Al6 Ga1 In1 in Immm
functional: PET-OMat-S (machine-learned potential)
Voigt–Reuss–Hill shear modulus: 18.83 GPa
Young's modulus (Voigt–Reuss–Hill average): 51.12 GPa
max. Γ phonon freq. (computed cell): 269.8 cm-1
ΔH_mix relative to GaAl3 (Cmmm) and InAl3 (Cmmm): 3.737 meV/atom

Ni4AgCuSn2 in P4/mmm
functional: SevenNet-l3i5 (machine-learned potential)
remark: doubtful: it relaxed to a cell whose proportions differ from the given one's by over 8%
Voigt–Reuss–Hill shear modulus: 34.65 GPa
Young's modulus (Voigt–Reuss–Hill average): 95.98 GPa
elastic stiffness coefficient c11: 189.1 GPa
elastic stiffness coefficient c12: 96.07 GPa
elastic stiffness coefficient c13: 131.5 GPa
elastic stiffness coefficient c33: 156.1 GPa

Ge2 Hf1 N8 Si3 in Pm
functional: PET-OMAD-S (machine-learned potential)
Voigt–Reuss–Hill shear modulus: 67.19 GPa
Young's modulus (Voigt–Reuss–Hill average): 177.2 GPa
max. Γ phonon freq. (computed cell): 1047 cm-1
ΔH_mix relative to GeSi2N4 (Pm) and GeHf2N4 (Pm): 69.94 meV/atom
ν (Hill average): 0.319
longitudinal wave speed c_L in a polycrystal: 6.995 km s⁻¹

MgAl7 in P-6m2
functional: MACE-MPA-0 (machine-learned potential)
Voigt–Reuss–Hill shear modulus: 16.74 GPa
Young's modulus (Voigt–Reuss–Hill average): 46.53 GPa
max. Γ phonon freq. (computed cell): 287.9 cm-1
ΔE_mix vs. P63/mmc Mg and P63/mmc Al: 11.40 meV/atom
ν (Hill average): 0.390
longitudinal wave speed c_L in a polycrystal: 6.005 km s⁻¹

MnTiAsSb in P3m1
functional: MACE-MPA-0 (machine-learned potential)
Voigt–Reuss–Hill shear modulus: 48.13 GPa
Young's modulus (Voigt–Reuss–Hill average): 116.5 GPa
elastic stiffness coefficient c11: 119.1 GPa
elastic stiffness coefficient c12: 29.53 GPa
elastic stiffness coefficient c13: 54.14 GPa
elastic stiffness coefficient c33: 90.56 GPa

Ge1 O1 S3 Si1 in P1
functional: MACE-MPA-0 (machine-learned potential)
Voigt–Reuss–Hill shear modulus: 16.41 GPa
Young's modulus (Voigt–Reuss–Hill average): 40.49 GPa
max. Γ phonon freq. (computed cell): 807.2 cm-1
ΔH_mix relative to GeSiO4 (I-4) and GeSiS4 (I-4): 78.41 meV/atom
ν (Hill average): 0.234
longitudinal wave speed c_L in a polycrystal: 4.233 km s⁻¹

Ge1 Ni2 Si1 in Pmn21
functional: SevenNet-0 (machine-learned potential)
Voigt–Reuss–Hill shear modulus: 31.21 GPa
Young's modulus (Voigt–Reuss–Hill average): 87.50 GPa

S2 Se1 Y3 in Immm
functional: PET-MAD-S 1.6 (machine-learned potential)
Voigt–Reuss–Hill shear modulus: 37.45 GPa
Young's modulus (Voigt–Reuss–Hill average): 98.09 GPa
max. Γ phonon freq. (computed cell): 280.5 cm-1
ΔH_mix relative to YS (Fm-3m) and YSe (Fm-3m): 11.48 meV/atom
ν (Hill average): 0.310
longitudinal wave speed c_L in a polycrystal: 5.137 km s⁻¹